Simulation summary

| compound | space group | system | theory | volume [Å^3/atom] |
|---|---|---|---|---|
| gamma-TiAl | P4/mmm | - | PBE | 16 |
| HfTiO$_{4}$ | P2$_{1}$, #4 | +1% [001] uniaxial strain | PBEsol | 11 |